DFT results

a NbScO4(110) slab in No. 15 (9.0 Å film) was studied in TASK, where its electron affinity equals 2.01 eV. Within PET-OMAD-S (machine-learned potential), a neutral Zn interstitial in CdHg4ZnS6 in Cm (36-atom cell, from the pure elements) is found to have a formation energy of 0.96 eV. Within DFT-LDA, a two-dimensional (2D) nanosheet of CuS2C2O6F6 in No. 2 (1 layer) is found to have a calculated band gap of 0.00 eV. Within r2SCAN meta-GGA, a neutral F_i center in ordered K1.5Na0.5MoO4 in No. 164 (42-atom cell, from the pure elements) is found to have a formation energy of -1.15 eV. A neutral V_Sc center in Zr3ScN in No. 221 (35-atom cell, from the pure elements) was studied in r2SCAN+rVV10+SOC (remark: doubtful: it includes the strain energy of another functional's geometry), where its formation energy equals 2.62 eV. A film, in (110) orientation, of MnInI3 (about 8 Å thick (on the ordered crystal's own axes), with Cl for the outermost I) was studied in DFT-LDA, where its magnetic moment equals 1.00 μB/atom. Ti6CN3 in No. 11 was studied in SCAN+rVV10, where its density of states within about 0.4 eV of the Fermi level equals 0.438 states/eV per atom. K2RbI3 in No. 164 was studied in HSE03, where its calculated band gap equals 4.63 eV. Within r2SCAN meta-GGA, a MoNb2(001) slab in No. 139 (9.7 Å film) is found to have a density of states within about 0.2 eV of the Fermi level of 1.063 states/eV per atom. Within DFT-LDA, a neutral V_Ca center in PbFCl-type CaHCl in No. 129 (48-atom cell, from the pure elements) (remark: doubtful: it includes the strain energy of another functional's geometry) is found to have a formation energy of 7.85 eV. A neutral V_Cs center in BiAuCs2 in No. 63 (32-atom cell, from the pure elements) was studied in r2SCAN+D3(BJ)-ATM, where its formation energy equals 1.60 eV. a ZnCu2SiS3Se(010) slab in No. 8 (7.4 Å film) was studied in r2SCAN+D3(BJ), where its electron affinity equals 3.78 eV. Within r2SCAN meta-GGA, InAl4Cu3Ni2 in No. 8 is found to have a volume of 14.0 Å³/atom. The (100) surface of La3Cu in Imm2 (5.4 Å film) was studied in DFT (PBEsol) (remark: doubtful), where its density of states within about 0.2 eV of the Fermi level equals 1.464 states/eV per atom. Within HSE06 hybrid DFT, the (100) surface of Mg3Pt7 in C2/m (13.9 Å film) is found to have a work function of 4.18 eV. A neutral N interstitial in SrCa2ZnN in P4/mmm (30-atom cell) was studied in r2SCAN meta-GGA, where its largest shift of a host atom equals 0.274 Å. The (100) surface of ScRhSi3 in Cmmm (5.9 Å film) was studied in r2SCAN meta-GGA, where its surface energy equals 1.60 J/m2. The (001) surface of Cu2Ge in P4/nmm (11.9 Å film) was studied in rMS-RPBEl, where its work function equals 4.46 eV. Within PET-OMAD-S (machine-learned potential), BiSbWO6 in No. 8 is found to have a volume of 13.5 Å³/atom. Within DFT (PBEsol), NiCoRu2 in No. 187 is found to have a magnetic moment of 0.20 μB/atom. Within DFT (PBEsol), a Ni_Nb center (12-fold site) in Nb2B3 in No. 63 (12.5% Ni) is found to have a density of states within about 0.4 eV of the Fermi level of 0.293 states/eV per atom. Within DFT (PBEsol), a FeY2C2(010) slab in No. 12 (10.0 Å film) is found to have a magnetic moment of 0.21 μB/atom. A neutral V_Cl center in OsCs2Cl6 in No. 225 (36-atom cell) was studied in DFT (PBEsol), where its density of states within about 0.4 eV of the Fermi level equals 0.499 states/eV per atom, its spin polarisation near the Fermi level equals -80.71 %, its net spin moment of the cell equals 7.001 μB and its largest spin moment on one atom equals 1.322 μB. Ni2MgSi2 in No. 139 was studied in DFT (PBEsol), where its bulk modulus equals 131 GPa. Within r2SCAN meta-GGA, a neutral V_Zn center (site 1 of 3) in Zn3Ba4Ge in No. 25 (32-atom cell, from the pure elements) is found to have a formation energy of 0.81 eV. an YMg5(101) slab in No. 123 (6.7 Å film) was studied in r2SCAN meta-GGA, where its mean distance to the nearest neighbour equals 3.125 Å, its distance between the film's outermost nuclei equals 5.253 Å and its shortest distance between two atoms equals 3.044 Å. Within r2SCAN meta-GGA, Al substituting for Ge (next to 6 Fe and 3 Mn) in MnFeGe in P31m (1 in 9) is found to have a lattice constant a of 6.599 Å, a lattice constant c of 3.146 Å, a mean distance from the doped site to its 9 nearest neighbours of 2.456 Å and a change in volume per atom of 0.586 %. The (110) surface of WSb2S in C2/m (12.5 Å film) was studied in r2SCAN meta-GGA, where its ionization potential equals 4.61 eV. Cu3AsSe4 in No. 25 was studied in HSE06 hybrid DFT, where its density of states within about 0.4 eV of the Fermi level equals 0.332 states/eV per atom. Within r2SCAN+rVV10+SOC, Al4GaIr in No. 141 is found to have a density of states within about 0.4 eV of the Fermi level of 0.311 states/eV per atom. Within HSE12s, an AgAu5Pd6(001) slab in No. 10 (20.6 Å film) is found to have a calculated band gap of 0.00 eV. an Al3Ag4(110) slab in No. 12 (8.3 Å film) was studied in HSE06 hybrid DFT, where its work function equals 4.22 eV.